crystal  case  method  remark  result
fluorinated m-HfO2(-111) at a coverage of 18.3 F atoms nm⁻²  C atom (bonded to 2 H, N and C; C-N 1.46 Å, C-C 1.53 Å; one of 3 alike) of intact adsorbed Hf(NEtMe)4, coverage 0.76 per nm²  HSE06 ΔSCF on r2SCAN+rVV10 geometries  not checked against measurements; the surface is metastable, as it has a lower form; a bond of the surface opens  C 1s XPS peak shift in binding energy, referenced to C with bonds to 2 H, N and C in Hf(NEtMe)4 vapour 0.86 eV
α-cristobalite SiO2(101) surface with 4.9 single silanol groups per nm²  C atom (bonded to H, O and 2 C) of intact adsorbed InMe2(OiPr), coverage 0.61 per nm²  HSE06 ΔSCF on r2SCAN+rVV10 geometries  not checked against measurements; at best metastable, as a reacted form is lower  core-level C 1s binding-energy shift (relative to C bonded to H, O and 2 C in gaseous InMe2(OiPr)) 0.48 eV